Calculated properties

HSE06 on r²SCAN geometries predicts that an H on metal at an O vacancy holding one H (charge +1) in amorphous InGaO_x (In/Ga = 2/1) (remark: such values missed their lab check, which had only other elements; a learned potential made the glass; some sites aren't minima in HSE06; some sites include a lasting rearrangement of the glass) has a magnitude of the ²H quadrupole coupling constant C_Q (e²qQ/h), mean of 5 sites bonded to 3 In of 0.037 MHz and a mean ²H abs(C_Q), 8 sites bonded to 1 In and 1 Ga of 0.063 MHz.
r²SCAN gives a hydroxyl's H at interstitial H (charge -1; with two electrons trapped on metals) in InGaZnO₄ in a low-density amorphous state at 5.24 g/cm³ (remark: such values missed their lab check, which had only other elements; a learned potential made the glass; some sites may ionize in a larger cell; some sites aren't minima in HSE06; most sites include a lasting rearrangement of the glass; most sites are probably less stable than at charge +1) a mean magnitude of the ²H quadrupolar coupling constant C_Q over the 7 sites whose O is bonded to 1 In and 1 Zn of 0.290 MHz and a mean magnitude of the ²H quadrupolar coupling constant C_Q over the 4 sites whose O is bonded to 1 In and 2 Zn of 0.276 MHz.
r²SCAN predicts that an H on metal at an O vacancy holding two H (charge 0) in amorphous In-Zn oxide (In:Zn = 1:1) (remark: such values missed their lab check, which had only other elements; a learned potential made the glass; some sites aren't minima in HSE06; some sites include a lasting rearrangement of the glass) has a mean ²H abs(C_Q), 3 sites bonded to 1 In and 1 Zn of 0.066 MHz.
r²SCAN gives an H on metal at an O vacancy holding one H (charge -1; with two electrons trapped on metals) in amorphous Ga2O3 (remark: such values missed their lab check, which had only other elements; a learned potential made the glass; some sites aren't minima in HSE06; some sites include a lasting rearrangement of the glass) a ²H quadrupole coupling e²qQ/h (C_Q), average magnitude over 27 sites of 0.076 MHz, a minimum magnitude of the ²H quadrupolar coupling constant C_Q over 27 sites of 0.055 MHz, a maximum magnitude of the ²H quadrupolar coupling constant C_Q over 27 sites of 0.101 MHz, a standard deviation (1σ) of the magnitude of the ²H quadrupolar coupling constant C_Q over 27 sites of 0.012 MHz, a magnitude of the ²H quadrupole coupling constant C_Q (e²qQ/h), mean of 11 sites bonded to 1 Ga of 0.079 MHz and a magnitude of the ²H quadrupole coupling constant C_Q (e²qQ/h), mean of 16 sites bonded to 2 Ga of 0.074 MHz.
LAK on r²SCAN geometries predicts that an H on metal at interstitial H (charge -1) in amorphous oxide with a metal composition of In:Ga:Zn = 3:2:1 (remark: such values missed their lab check, which had only other elements; a learned potential made the glass; some sites aren't minima in HSE06; some sites include a lasting rearrangement of the glass; most sites probably have a lower form) has a ²H quadrupole coupling e²qQ/h (C_Q), average magnitude over 32 sites of 0.062 MHz, a minimum magnitude of the ²H quadrupolar coupling constant C_Q over 32 sites of 0.038 MHz, a maximum magnitude of the ²H quadrupolar coupling constant C_Q over 32 sites of 0.091 MHz, a standard deviation (1σ) of the magnitude of the ²H quadrupolar coupling constant C_Q over 32 sites of 0.015 MHz, a magnitude of the ²H quadrupole coupling constant C_Q (e²qQ/h), mean of 3 sites bonded to 1 In of 0.055 MHz and a magnitude of the ²H quadrupole coupling constant C_Q (e²qQ/h), mean of 10 sites bonded to 2 In of 0.058 MHz.
LAK on r²SCAN geometries predicts that a hydroxyl's H at interstitial H (charge +1) in amorphous oxide with a metal composition of In:Ga:Zn = 2:1:1 (remark: such values missed their lab check, which had only other elements; a learned potential made the glass; some sites aren't minima in HSE06; some sites include a lasting rearrangement of the glass) has a ²H quadrupole coupling e²qQ/h (C_Q), average magnitude over 33 sites of 0.232 MHz, a minimum magnitude of the ²H quadrupolar coupling constant C_Q over 33 sites of 0.137 MHz, a maximum magnitude of the ²H quadrupolar coupling constant C_Q over 33 sites of 0.300 MHz, a standard deviation (1σ) of the magnitude of the ²H quadrupolar coupling constant C_Q over 33 sites of 0.049 MHz, a mean magnitude of the ²H quadrupolar coupling constant C_Q over the 7 sites whose O is bonded to 2 In and 1 Zn of 0.233 MHz and a size of the quadrupole coupling C_Q of ²H, mean over the 8 sites where its O is bonded to 3 In of 0.256 MHz.
r²SCAN gives a hydroxyl's H at interstitial H (charge +1) in amorphous InGaO_x (In/Ga = 1/2) (remark: such values missed their lab check, which had only other elements; a learned potential made the glass; some sites aren't minima in HSE06; some sites include a lasting rearrangement of the glass) a mean magnitude of the ²H quadrupolar coupling constant C_Q over the 10 sites whose O is bonded to 1 In and 1 Ga of 0.241 MHz and a mean magnitude of the ²H quadrupolar coupling constant C_Q over the 4 sites whose O is bonded to 1 In and 2 Ga of 0.218 MHz.
LAK on r²SCAN geometries predicts that a hydroxyl's H at an O vacancy holding two H (charge +2) in amorphous GaZnO_x (Ga/Zn = 2/1) (remark: such values missed their lab check, which had only other elements; a learned potential made the glass; some sites include a lasting rearrangement of the glass) has a ²H quadrupole coupling e²qQ/h (C_Q), average magnitude over 8 sites of 0.251 MHz, a minimum magnitude of the ²H quadrupolar coupling constant C_Q over 8 sites of 0.176 MHz, a maximum magnitude of the ²H quadrupolar coupling constant C_Q over 8 sites of 0.288 MHz and a standard deviation (1σ) of the magnitude of the ²H quadrupolar coupling constant C_Q over 8 sites of 0.041 MHz.